Calculated properties

| formula | case | theory | remark | ETS relative to the separated reactants [eV] | reaction barrier from the adsorbed state [eV] | change in transition-state energy due to the inhibitor (inhibited − uninhibited, most favorable site on each) [eV] |
|---|---|---|---|---|---|---|
| amorphous SiO2 with 4.1 OH per nm² | reaction Mo(CO)6 → Mo(CO)5* + CO at a full inhibitor layer of butyltrihydroxysilane (bound by Si(nBu)(OH)3 + H* → SiC4H11O2* + H2O; 2.8 per nm²), less one molecule per cell,, 1.45 nm² cell | HSE06-D3(BJ)//r2SCAN+rVV10 | not checked against measurements; an unconfirmed saddle; one patch of a glass that a learned potential made; the slab has a lower form | 0.51 | 1.35 | 0.26 |